Within DFT-LDA, AgNaO in P4/mmm (at 2.5 GPa) (remark: doubtful) is found to have an electronic density of states near the Fermi level (within about 0.2 eV) of 0.071 states/eV per atom. cubic TiH$_{2}$ was studied in DFT (PBE), where its electronic density of states near the Fermi level (within about 0.2 eV) equals 0.581 states/eV per atom and its mean magnitude of the group velocity on the Fermi surface equals 1.902 10⁵ m/s. A free-standing 2D crystal of W$_{2}$Nb$_{2}$S$_{4}$Te$_{3}$Se was studied in r2SCAN meta-GGA, where its electronic density of states near the Fermi level (within about 0.2 eV) equals 0.589 states/eV per atom. trigonal WTiC in P3m1, #156 was studied in TPSS, where its electronic density of states near the Fermi level (within about 0.2 eV) equals 0.304 states/eV per atom and its mean magnitude of the group velocity on the Fermi surface equals 2.221 10⁵ m/s. orthorhombic AlAgTe$_{2}$ in Amm2, #38 was studied in PBE+D3(BJ), where its electronic density of states near the Fermi level (within about 0.2 eV) equals 0.240 states/eV per atom and its mean magnitude of the group velocity on the Fermi surface equals 9.098 10⁵ m/s. Within DFT (PBEsol), VTiGe2Si2 in F222 (on the lattice of HfTiGe2Si2) is found to have an electronic density of states near the Fermi level (within about 0.2 eV) of 0.431 states/eV per atom. rhombohedral W$_{3}$Hf$_{3}$Sb$_{2}$ in R32, #155 was studied in DFT (PBEsol), where its electronic density of states near the Fermi level (within about 0.2 eV) equals 0.438 states/eV per atom. orthorhombic Ni$_{3}$Pd$_{3}$FeMn in Pmmm, #47 (+1.6% strain applied along the [010] axis) was studied in r2SCAN meta-GGA, where its electronic density of states near the Fermi level (within about 0.2 eV) equals 0.482 states/eV per atom, its spin polarization near E$_{F}$ equals -43.68 %, its largest local spin magnetic moment μ$_{spin}$ equals 4.002 μ_B, its total energy per atom referenced to zero strain equals 1.583 meV atom⁻¹ and its stress along the uniaxial loading direction (positive for tension) equals 2.520 GPa.